First-principles data

At the rigid-ion Morse (force field) level, MgZn3O4 [#221] shows a shear modulus (Hill average) of 110.0 GPa, a Young's modulus (Hill average) of 275.2 GPa, an energy of mixing from ZnO and MgO in the Fm-3m structure of 2.578 meV/atom, a Poisson's ratio (Hill average) of 0.251, a longitudinal speed of sound in a polycrystal of 7.168 km/s and a transverse speed of sound in a polycrystal of 4.134 km/s.

At the DFT-LDA level, BiSb3O4Br4 [#107] shows a volume of 19 Å³ per atom.

According to GGA-PBEsol, RuPb2 [P42/mnm] (remark: doubtful) has a density of states within about 0.2 eV of the Fermi level of 0.355 states/eV per atom.

According to r2SCAN+D4, a hexagonal LaCl3(0001) slab (slab thickness = 8.6 Å) has an electron affinity of 2.9 eV.